DFT results

## neutral complex [Zn(SO4)(H2O)5] in water, octahedral, singlet, ligand bound by 1 sulfuryl O; ligand, in any protonation state: sulfate
ωB97M-V/SMD//B3LYP-D4 with no outer waters results
Wiberg bond order from Zn to the ligand's sulfuryl O: 0.14
minimum zinc–water Wiberg bond index: 0.10
Zn–H₂O Wiberg bond order (highest value): 0.11

## alpha-quartz SiO2 [P3221], N on O's site next to a vacancy of O, charge -1
r2SCAN meta-GGA results
remark: such values missed their lab check
ΔEB(O 1s) w.r.t. perfect bulk (initial-state approx., 1 atom, 3.5 Å from defect center): -0.84 eV
initial-state ΔEB(O 1s), defective minus perfect crystal, for a single atom 3.7 Å from the defect centre (lower signed value of 2 site types there): -1.31 eV
initial-state O 1s core-level binding energy shift relative to the pristine crystal for an atom 3.7 Å from the defect center (higher value of 2 inequivalent site types at that distance): -0.93 eV
ΔEB(O 1s) w.r.t. perfect bulk (initial-state approx., 1 atom, 3.9 Å from defect center): -1.27 eV
initial-state ΔEB(O 1s), defective minus perfect crystal, for a single atom 4.3 Å from the defect centre (lower signed value of 2 site types there): -0.76 eV
initial-state O 1s core-level binding energy shift relative to the pristine crystal for an atom 4.3 Å from the defect center (higher value of 2 inequivalent site types at that distance): -0.56 eV

## reaction CH3C(CH2)C(CH2)(CH3)O* → dmbd* + O* on Ru(0001), dmbd: 2,3-dimethylbutadiene
harmonic transition-state theory on rev-vdW-DF2 results
remark: this method missed its lab check on barriers
log10 of the forward rate constant in s⁻¹ at 200 °C: 8.8
log10 of the forward rate constant in s⁻¹ at 300 °C: 9.6
log10 of the forward rate constant in s⁻¹ at 400 °C: 10.1
log10 of the reverse rate coefficient in s⁻¹ per surface site at 300 °C, for unit coverages of the reacting species: -2.7

## Ge in place of one Ni atom 1.4 Å below the Al-terminated NiAl(100) surface
RPBE on rescaled rev-vdW-DF2 geometries results
remark: the same calculation in rev-vdW-DF2 missed its lab check on pure metals; metastable, as the impurity lies over 1 eV lower away from the site; reference state: run without spin, though it may be magnetic
E_seg (vs. equivalent site 4.3 Å deep, negative when this site is preferred): -0.27 eV

## amorphous Ga-Zn oxide (Ga:Zn = 1:1), O atom (neighbours Ga at 1.85 Å (which has 4 O), Zn at 2.02 Å (4 O), Zn at 2.05 Å (4 O), Zn at 2.15 Å (5 O); 2.3 Å from the defect) at interstitial H (charge 0; as H on metal; nearest metals Zn at 1.8 Å, Zn at 1.9 Å, Ga at 2.5 Å, Ga at 3.2 Å and Zn at 3.5 Å)
r2SCAN meta-GGA results
remark: a learned potential made the glass; the structure isn't a minimum in HSE06; this form is never the stable one in HSE06
one-third of the trace of the ¹⁷O hyperfine tensor: -51.0 MHz
¹⁷O hyperfine principal value (smallest in magnitude): -21.0 MHz
intermediate-magnitude principal value of the ¹⁷O hyperfine tensor: -22.0 MHz
¹⁷O HFC tensor principal value of greatest magnitude: -111 MHz

## clean W(110), C atom (bonded to H and 2 C, and to 3 W of the surface) of intact adsorbed Ru(EtCp)2, coverage = 0.88/nm2
r2SCAN+rVV10 results
remark: partly dissociated, with a bond stretched by over 18%
C–H bond length: 1.13 Å
lower end of the C–C bond-length range: 1.49 Å
longest C–C bond: 1.53 Å
d_min(C_ads–W_surf): 2.29 Å
d_max(C–W_surf): 2.52 Å
z coordinate relative to the highest non-hydrogen atom of the slab without adsorbate: 1.8 Å

## gas-phase negative ion formation via e⁻ + PH(CF3) → P(CF3)⁻ + H
ωB97M-V//ωB97X-D3(BJ) results
remark: not checked against measurements
thermodynamic threshold (T = 0 K): 1.44 eV

## alpha-quartz germanium dioxide, nitrogen-on-oxygen substitution (N_O), charge 0, spin 1/2, about C1 symmetry, nucleus: N with 2 Ge at 1.82 to 1.83 Å, part of the defect and with the most spin
HSE06 hybrid DFT results
¹⁴N HFC principal value Aii (lowest in magnitude): -15.5 MHz
¹⁴N principal hyperfine coupling constant (middle by magnitude): -15.6 MHz
largest-magnitude principal value of the ¹⁴N hyperfine tensor: 109 MHz
core polarisation term of the ¹⁴N isotropic HFCC: -41.8 MHz

## amorphous InGaZnO4, O atom (bonded to 1 In and 2 Ga; 3.27 Å from the defect) at interstitial H (charge -1; as a hydroxyl; nearest metals Ga at 2.6 Å, Zn at 2.6 Å, Zn at 2.7 Å, In at 3.0 Å and Ga at 3.2 Å)
r2SCAN meta-GGA results
remark: not checked against measurements; a learned potential made the glass; it may ionize in a larger cell; metals trap two of the electrons, and in HSE06 such forms are almost never as stable as charge +1; includes a lasting rearrangement of the glass; without the cell's charged background, about 0.2 eV higher per unit of positive charge; with the core hole its sign may differ
O 1s binding energy shift in the initial-state approximation, relative to the O mean in the pristine film: -0.06 eV
initial-state O 1s core-level binding energy shift relative to the same atom in the defect-free structure: -0.16 eV

## an isolated pair of neutral Ni and Cu atoms, lowest electronic state found, positive if the Cu end is positive
scalar-relativistic r2SCAN results
dipole at 1.2 Å internuclear separation: -0.62 D
dipole at 1.3 Å internuclear separation: -0.77 D
dipole at 1.4 Å internuclear separation: -0.72 D
dipole at 1.5 Å internuclear separation: -0.63 D
dipole at 1.6 Å internuclear separation: -0.56 D
dipole at 1.8 Å internuclear separation: -0.50 D

## amorphous In-Ga-Zn-O (In:Ga:Zn = 3:1:1), O atom (bonded to 2 In, 1 Ga and 1 Zn at 1.87 to 2.33 Å), undefected host, quenched structure no. 1
r2SCAN with semicore states results
remark: such values missed their lab check; a learned potential made the glass
¹⁷O quadrupolar coupling constant C_Q: 4.07 MHz

## monoclinic hafnium oxide, interstitial rhodium atom (Rh_i), charge +1, atom: Rh with 4 O at 2.04 Å and 2 Hf at 2.51 Å, part of the defect
HSE06 ΔSCF on r2SCAN geometries results
remark: such values missed their lab check, which had only other elements
Rh 3d core-level binding energy shift relative to substitutional Rh on the Hf site in charge state -1: -1.67 eV

## silicon (Si) [Fd-3m], 90° Shockley partial dislocation with an Cu interstitial, Burgers vector 1/6⟨112⟩, line along ⟨110⟩, glide plane (111), core structure: glide set, with the single-period reconstruction, one defect per 15.4 Å of line
r2SCAN meta-GGA results
shortest bond length of Cu at the dislocation core in the +1 charge state: 2.41 Å
Loewdin partial charge of the copper atom at the dislocation core, for overall defect charge +1: 0.84 e
distance from the dislocation core center to the most stable site, q = +1: 1.1 Å
excess Voronoi volume of its most stable site in the clean dislocation core, for charge state +1: 2.9 %

## O vacancy with 2 added H atoms near the amorphous Al2O3/amorphous InGaZnO4 interface, a-Al2O3 side of interface 2, d = 0.4 Å
r2SCAN meta-GGA results
remark: one site in one model; includes a wider rearrangement of the stack; an unsure charge correction; a lower structure may be missing; the passivant doesn't stay bonded at the defect; not checked against measurements
binding energy relative to 2 separated H interstitials 5.2 Å deep in amorphous Al2O3 (positive for binding), with the Fermi level at the a-InGaZnO4 VBM: 0.04 eV
E_bind (>0 if bound) with respect to 2 separate H_i at 5.2 Å inside a-Al2O3, EF at the a-InGaZnO4 mid-gap: 0.04 eV
Eb (positive = bound) vs. 2 isolated interstitial H atoms 5.2 Å into a-Al2O3, EF at the CBM of a-InGaZnO4: 0.04 eV

## a-HfO2/a-SiO2 stack, Hf atom (bonded to 5 O at 1.94 to 2.19 Å and 1 F at 2.33 Å; bonded to the added F; 1.4 Å into the amorphous HfO2 from the interface) at an O vacancy with added F (charge +1; 0.1 Å into the amorphous HfO2 from the interface) in a stack
PBEsol ΔSCF on HSE06 geometries results
remark: atoms' shifts narrowly missed their lab check; one small model of the interface; the frozen core made Hf's shifts 21% too large in test molecules
Hf 4f binding energy shift relative to the average inside the defect-free amorphous HfO2: 0.29 eV
Hf 4f core-level shift in the initial-state approximation, relative to the average for atoms inside the amorphous HfO2 in the absence of the defect: 0.11 eV
final-state contribution to the Hf 4f core-level shift relative to the mean line inside defect-free amorphous HfO2: 0.18 eV

## five-coordinate site of α-AlF3(01-12), reaction Al* + F* + HBr(g) → AlBr* + HF(g) at a top Al atom (originally bonded to 5 F), periodic surface cell, 1.92 nm² in area
HSE06-D3(BJ)//r2SCAN+rVV10 results
remark: not checked against measurements; a state may be metastable
ΔE_rxn for the ligand-uptake step: 0.96 eV

## 2H-WSe2 (P63/mmc) with P on 6.25% of the Se sites (2.0×10²¹ cm⁻³), bulk layered crystal, periodic array of neutral dopants, at the undoped r2SCAN+rVV10 lattice, no spin-orbit coupling
LAK on r2SCAN+rVV10 geometries results
remark: not checked against measurements
energy of the conduction valley at 0.25 of the way from K to H relative to the band edge (undoped host): 0.263 eV
change on doping in the energy of the conduction valley at 0.25 of the way from K to H relative to the band edge: -0.063 eV
depth of the valence valley at K below the valence band edge (undoped host): 0.223 eV
change on doping in the depth of the valence valley at K below the valence band edge: 0.278 eV

## Co at the Σ13 (431)[-111] STGB in fcc Cu, Γ = 1/0.98 atoms/nm²
r2SCAN meta-GGA results
remark: this method missed its lab check
minimum segregation energy over all sites, relative to a substitutional site in bulk Cu (negative if bound): -0.05 eV

## 4H-silicon carbide [P6_3mc], nitrogen–nitrogen complex (N_i–N_i), 4H polytype, charge -1, spin 1/2, about C1 symmetry, nucleus: C with 4 Si at 1.82 to 1.94 Å, 2.36 Å from the atom with the most spin
DD-PBE0 on HSE06 geometries results
remark: this charge is never the stable one
A_iso(¹³C): 47.5 MHz
¹³C anisotropic hyperfine parameter b (A∥ = a + 2b): 6.16 MHz
net spin within the atom's Voronoi cell: 0.060 electrons

## N2H4 adsorbed on Mo(110) already carrying 8.9 Cl adatoms per square nanometre, slab area 1.12 × 10⁻¹⁴ cm² per cell
optB88-vdW//rev-vdW-DF2 results
remark: the same calculation in rev-vdW-DF2 missed its lab check on clean surfaces; the layer rearranges into a higher form than its reference, and a lower one may exist
binding energy to the surface (negative if bound): -0.49 eV
ΔE_ads relative to the clean surface (positive = weaker adsorption): 1.22 eV

## sapphire (alumina), fluorine-on-oxygen substitution (F_O), F relaxed into a vacancy–F_i-like complex with q = -1, phonon–electron scattering omitted, directional avg.
PBEsol (partly with r2SCAN force constants) + T-matrix and Boltzmann transport results
remark: the same calculation in r2SCAN missed its lab check on dopants that give free carriers; the defect's scattering is probably a little low
lattice thermal conductivity κL (300 K, 1e17 defects/cm³): 36.4 W/mK
κL at 300 K with 1 × 10¹⁸ defects/cm³: 36.2 W/mK
phonon thermal conductivity at 300 K and a defect density of 1 × 10¹⁹ cm⁻³: 34.2 W/mK
phononic thermal conductivity at 300 K with 1 × 10²⁰ defects per cubic centimeter: 24.4 W/mK
lattice thermal conductivity at 300 K for a defect concentration of 1 × 10²¹ cm⁻³: 10.5 W/mK

## ZB gallium arsenide, vacancy–titanium complex (V_Ga–Ti_Ga), at the global minimum of its migration energy profile
DFT (PBEsol) results
remark: a rival form or path lies close; the same calculation in r2SCAN missed its lab check
relaxation volume ΔV_rel of the -2 charge state, Fermi energy at the valence band edge: -15.7 Å3
relaxation volume at charge -2, Fermi level at the bottom of the conduction band: -49.9 Å3

## splitting of surface-bound CH3C(CH2)(CH3)N into surface-bound CH3C(CH2)CH3 and one nitrogen adatom on the (001) face of beta-Mo2N terminated by molybdenum and nitrogen
rev-vdW-DF2 results
remark: this method missed its lab check
activation barrier relative to the adsorbed reactant: 0.82 eV

## β-Si3N4(0001) with a mixed termination of 6.0 OH nm⁻² and 6.0 NH nm⁻², etch step (*N)2(*NH)SiF + HF(g) → (*N)2SiF2···*NH2 (HF adding across the Si-N back bond (to *NH), with a neighbouring group of the surface as the proton's relay), simulation box with 1.50 nm² in-plane area
r2SCAN+rVV10 results
remark: not checked against measurements; the surface is metastable, as it has a lower form
adsorption energy E_ads before reaction (negative = exothermic): -0.57 eV
energy of the product state with respect to the non-interacting reactants: 0.19 eV